Computed values

tetragonal Mn11Pd21 (space group P4/mmm), neutral manganese vacancy defect, Mn-rich conditions | r²SCAN | defect formation enthalpy ΔH_f: 2.17 eV
orthorhombic AgInSeS (space group I212121), neutral silver vacancy defect, Ag-rich conditions | r²SCAN+rVV10 | defect formation enthalpy ΔH_f: 0.82 eV
tetragonal SiS2 (space group I-42d), neutral silicon vacancy defect, Si-rich conditions | r²SCAN+rVV10 | defect formation enthalpy ΔH_f: 4.81 eV
orthorhombic Cd2ZnSe3 (space group Imm2), neutral selenium vacancy defect, Se-rich conditions | r²SCAN+rVV10 | defect formation enthalpy ΔH_f: 2.86 eV
cubic K3SbTe3 (space group P213), neutral antimony vacancy defect, Sb-rich conditions | r²SCAN+rVV10 | defect formation enthalpy ΔH_f: 1.84 eV
orthorhombic BaV2O6 (space group C222), neutral vanadium vacancy defect, V-rich conditions | r²SCAN | defect formation enthalpy ΔH_f: 11.12 eV
defect chalcopyrite CdAl2Se4 (space group I-4), neutral Al vacancy, Al-rich | r²SCAN | defect formation enthalpy ΔH_f: 4.64 eV
orthorhombic AgInS2 (space group Pna21), neutral sulfur vacancy defect, S-rich conditions | r²SCAN | defect formation enthalpy ΔH_f: 2.11 eV
orthorhombic Pm2InTe (space group Cmcm), neutral indium vacancy defect, In-rich conditions | r²SCAN | defect formation enthalpy ΔH_f: 2.57 eV
TaVI6 (space group P-31m), neutral Ta vacancy, Ta-rich | r²SCAN | defect formation enthalpy ΔH_f: 2.40 eV
tetragonal Ir3Ga5 (space group P-4n2), neutral iridium vacancy defect, Ir-rich conditions | r²SCAN | defect formation enthalpy ΔH_f: 1.96 eV
tetragonal ZrTi2O6 (space group P42/mnm), neutral zirconium vacancy defect, Zr-rich conditions | r²SCAN | defect formation enthalpy ΔH_f: 14.46 eV